The reaction Ru(tmm)(CO)3 → Ru(tmm)(CO)2* + CO (Ru(tmm)(CO)3 = tricarbonyl(trimethylenemethane)ruthenium) at a full inhibitor layer of (dimethylamino)trimethylsilane (bound by SiMe3(NMe2) → SiC3H9* + C2H6N*; 0.8 per nm²) on bare amorphous HfO₂ surface (A = 1.19 nm², P = 10 Pa) was studied in transition-state theory on optB88-vdW//r²SCAN+rVV10 (remark: not checked against measurements; one patch of a glass that a learned potential made; with estimated vibrations), where its Arrhenius activation energy for reaction from the adsorbed state (250 °C) equals 1.71 eV, its lg(k/s⁻¹) for the reaction starting from the adsorbed state, 250 °C equals -3.4, its log10 of the backward rate constant (s⁻¹) at 250 °C equals 8.6, its E_a for desorption of the gaseous product (Arrhenius, 250 °C) equals 0.25 eV, its log10[k_des(product) (s⁻¹)] at 250 °C equals 12.6 and its decadic logarithm of the reaction probability per incident molecule at 250 °C equals -10.2.
W(CO)6 adsorbed on a full inhibitor layer of (dimethylamino)trimethylsilane (bound by SiMe3(NMe2) → SiC5H14N* + ½ H2; 2.0 per nm²), less one molecule per cell, on clean (110) surface of tungsten (simulation cell cross-section 1.48 nm²) was studied in r²SCAN+rVV10 (remark: the adsorbed molecule has taken so much charge that it has all but reacted), where its shortest C–W distance between the molecule and the surface (C in the molecule, W in the surface) equals 2.10 angstrom, its height of the precursor W atom above the topmost heavy atom of the undisturbed layer equals -2.3 angstrom and its net Bader charge on the adsorbed molecule equals -3.68 e.
The reaction [C8H18O3P]* + Mo(CO)6 → [C8H18O3P]Mo(CO)5* + CO at a full inhibitor layer of octylphosphonic acid (bound by OctPO3H2 → PC8H18O3* + ½ H2; 5.0 per nm²), less one molecule per cell, on bare TiN(100) surface (A = 1.78 nm², P = 10 Pa) was studied in transition-state theory on rev-vdW-DF2//r²SCAN+rVV10 (remark: not checked against measurements; from a constrained structure, not a true saddle; the final products' energy is unknown; with estimated vibrations), where its log10 of net reaction events per site per second at 150 °C, disregarding competing reactions equals -42.3, its log10 of net reaction events per site per second at 250 °C, disregarding competing reactions equals -34.6 and its log10 of net reaction events per site per second at 350 °C, disregarding competing reactions equals -29.3.
The reaction MoF6 → MoF6* (in which the surface's Si-Ge bond parts) on Si0.5Ge0.5(100), with OH on each dimer's Si and H on its Ge, on alternate sides of the row (1.22 nm² cell, gas at 10 Pa) was studied in transition-state theory on optB88-vdW//r²SCAN+rVV10 (remark: r2SCAN+rVV10 missed its lab check on sticking probabilities; a spin crossing wasn't calculated; an electron probably moves on adsorption; its electronic state is in doubt; one random arrangement of the alloy; the path was followed in a higher electronic state; with estimated vibrations), where its Arrhenius activation energy for reaction from the adsorbed state (250 °C) equals 0.73 eV and its lg(k/s⁻¹) for the reaction starting from the adsorbed state, 250 °C equals 5.2.
The reaction Ru(EtCp)(dmpd) → C14H19Ru* + H* (by C-H scission; Ru(EtCp)(dmpd) = (2,4-dimethylpentadienyl)(ethylcyclopentadienyl)ruthenium) at a full inhibitor layer of 3-hexyne (bound by hexyne → C6H9* + ½ H2; 2.7 per nm²), less one molecule per cell, on bare Cu(111) (1.48 nm² cell) was studied in rev-vdW-DF2//r²SCAN+rVV10 (remark: not checked against measurements; the inhibitors move aside, over an unknown barrier), where its reaction energy from the separated reactants to the adsorbed products equals 0.24 eV.
Within transition-state theory on HSE06-D3(BJ)//r²SCAN+rVV10, the reaction Co(C5H5)* + H2 → CoH* + CpH on methylated amorphous SiO2 (a model of SiOCH), with 2.8 Si-CH3 and 1.4 OH per nm², carrying the product of O-H* + CoCp2 → O-Co(C5H5)* + CpH (A = 1.45 nm², P = 10 Pa) (remark: not checked against measurements; a spin crossing wasn't calculated; one patch of a glass that a learned potential made; the precursor's own reaction is doubtful; the product can fall back, so it assumes a further step that takes 1 s; the slab may have a lower form) is found to have a log10 of net reaction events per site per second at 150 °C, disregarding competing reactions of -15.2, a log10 of net reaction events per site per second at 250 °C, disregarding competing reactions of -10.9, a log10 of net reaction events per site per second at 350 °C, disregarding competing reactions of -8.4 and a log10 of net reaction events per site per second at 450 °C, disregarding competing reactions of -6.9.
An inhibitor layer of butanethiol (bound by BuSH → C4H9S* + ½ H2) on bare NiAl(110) surface (simulation cell cross-section 0.92 nm²) was studied in optB88-vdW//r²SCAN+rVV10 (remark: r2SCAN+rVV10 missed its lab check on layers' densities and losses), where its coverage-dependent reaction energy per added molecule (0 to 1.1 molecules per nm²) equals -1.29 eV.
The reaction O-[C6H11]* + MoO2Cl2 → O-MoOCl2(O[C6H11])* at a full inhibitor layer of 3-hexyne (bound by hexyne + H* → C6H11*; 2.7 per nm²), less one molecule per cell, on W native oxide, modeled as a-WO₃ with 4.1 OH/nm² (simulation cell cross-section 1.46 nm²) was studied in HSE06-D3(BJ)//r²SCAN+rVV10 (remark: not checked against measurements; one patch of a glass that a learned potential made), where its ΔE‡ relative to the separated reactants equals 1.88 eV, its barrier height measured from the adsorbed state equals 2.64 eV and its reaction energy from the separated reactants to the adsorbed products equals -0.05 eV.